Computed values

When the loss of SH from SiF(SH) to give SiF in the gas phase is calculated with ωB97M-V//ωB97X-D3(BJ) (remark: not checked against measurements), the bond dissociation energy at 0 K is 3.81 eV. We ran CCSD(T)//ωB97X-D3(BJ) on the unimolecular decomposition of ICN(g) to CI(g) and N(g) (parent molecule: cyanogen iodide) (remark: not checked against measurements) and found that its bond dissociation energy at 0 K is 8.16 eV. We ran DFT (r2SCAN) on an O atom (bonded to 2 In and 2 Zn; 2.68 Å from the defect) at interstitial H (charge +1; as a hydroxyl; nearest metals Zn at 2.3 Å, Zn at 2.3 Å, Zn at 2.5 Å, In at 2.6 Å and In at 2.7 Å) in a-In–Ga–Zn–O with cation ratio In:Ga:Zn = 3:1:2 (remark: not checked against measurements; a learned potential made the glass; without the cell's charged background, about 0.2 eV higher per unit of positive charge; with the core hole its sign may differ) and found that its initial-state O 1s binding-energy shift (relative to its element's mean in the defect-free film) is 0.24 eV and its initial-state O 1s binding-energy shift (relative to the same atom without the defect) is 0.11 eV. We ran HSE06 on r2SCAN geometries on an O atom (bonded to 2 In and 2 Zn; 3.25 Å from the defect) at interstitial H (charge -1; as H on metal; nearest metals In at 1.9 Å, In at 2.1 Å, Ga at 2.2 Å, Zn at 3.0 Å and Zn at 3.1 Å) in a-In–Ga–Zn–O with cation ratio In:Ga:Zn = 5:1:3 (remark: such values missed their lab check; a learned potential made the glass; usually not the lowest form at this charge) and found that its quadrupole coupling C_Q of ¹⁷O is -4.07 MHz. We ran HISS on interstitial Cl in amorphous InGaZnO4 (cooled at 270 K/ps) (at a site where it rests at charge -1 as a chloride ion, with Cl bonded to Zn at 2.39 Å, In at 2.53 Å, Ga at 2.57 Å, Fermi level at the conduction band minimum, against ½Cl2) (remark: a learned potential made the glass; not checked against measurements; one site in one model; includes a lasting rearrangement of the glass) and found that its formation energy (charge -1) is -1.79 eV. When Mg on Hf's site in monoclinic HfO2 in P21/c (net spin 0 μB at charge 0 and 1 μB at charge -1) is calculated with DD-r2SCAN (remark: one charge is never the lowest (negative U); such values missed their lab check), the vertical emission energy if radiative (electron capture at charge 0) is 0.36 eV. We ran r2SCAN+rVV10 on the reaction Zr(NMe2)4 → C8H23N4Zr* + H* (by C-H scission; Zr(NMe2)4 = tetrakis(dimethylamido)zirconium) on bare Cu(111) (0.88 nm² cell) (remark: crowded by its periodic images) and found that its C-H distance at the transition state (a bond that the reaction breaks) is 1.68 Å, its lower bound on the transition state's imaginary frequency is 754 cm-1 and its zero-point correction to the transition-state energy (relative to the separated reactants) is -0.14 eV. We ran r2SCAN with HSE06 band edges on an aluminum interstitial defect in 4H-silicon carbide in P6_3mc (under the most favourable growth conditions for the dopant, Δμ_Al = 0 eV relative to the elemental phase) (remark: a lower state may be missing; not checked against measurements) and found that its formation energy with Fermi level at valence band top (charge +2) is 3.63 eV and its formation energy with Fermi level at valence band top (charge +1) is 5.93 eV. When HfCl4 adsorbed on a full inhibitor layer of acetylacetone (enol) (bound by Hacac → C5H7O2* + ½ H2; 2.7 per nm²), less one molecule per cell, on clean (110) surface of tungsten (1.48 nm² of surface per supercell) is calculated with rev-vdW-DF2//r2SCAN+rVV10 (remark: not checked against measurements), the molecular adsorption energy (negative if bound) is -2.57 eV. When the gas-phase reaction ZnCl(NEtMe) → ZnCl(NHMe) + C2H4 is calculated with CCSD(T)//PBE0-D3(BJ) (remark: not checked against measurements), the activation enthalpy at 298 K (one step) is 269.8 kJ/mol. We ran r2SCAN with HSE06 band edges on interstitial Cu in ceria (CeO2) in Fm-3m (with the pure elements as reservoirs) (remark: a lower state may be missing; not checked against measurements) and found that its formation energy with Fermi level in mid gap is 1.76 eV and its most stable charge with Fermi level in mid gap is 1 e. We ran r2SCAN+rVV10//rev-vdW-DF2 on CHNH2(ads) → CNH2(ads) + H(ads) on CoSi(100) with mixed Co/Si termination (remark: not checked against measurements; the slab's lower magnetic state isn't used) and found that its reaction energy (each species adsorbed separately) is 0.79 eV. When the gas-phase silylation WF6 + SiH4 → W(SiH3)F5 + HF is calculated with ωB97X-D3(BJ), the H-F distance (new bond in the second product) is 0.93 Å and the H-F Mayer bond order (new bond in the second product) is 0.97. We ran DFT-PBEsol on Ni segregant at the Ta-terminated Cu(111)/WC-type TaN(0001) coincidence interface (one solute per 0.66 nm² of interface, lattice-matched at 4:3 surface cells with a 30° twist, mismatch strain of -0.6% and -0.6% taken up by TaN) (remark: not checked against measurements; an idealized interface, with no sites tried inside the TaN) and found that its segregation energy from a substitutional site in bulk Cu (negative if bound) (most stable site) is -0.29 eV. When O-vacancy defect in an a-In-Zn-O film composition of In:Zn = 1:1 (atomic) (sample #4, 162 atoms) is calculated with DD-PBE0 + transition-state theory with r2SCAN prefactors (remark: a learned potential made the glass; not checked against measurements; the highest saddle's energy is only estimated), the log10 of the defect's diffusivity in cm²/s (charge +2, at 100 °C) is -20.8, the log10 of the defect's diffusivity in cm²/s (charge +2, at 200 °C) is -16.7, the log10 of the defect's diffusivity in cm²/s (charge +2, at 300 °C) is -14.1 and the log10 of the defect's diffusivity in cm²/s (charge +2, at 400 °C) is -12.2. We ran DFT (r2SCAN) on a free-standing 0.75 nm thick (110) film of TiN (titanium nitride) in Fm-3m (5 monolayers) (remark: not checked against measurements) and found that its excess energy over the bulk crystal (0 K) is 0.475 eV/atom and its excess energy per nominal surface area (0 K) is 3.00 J/m².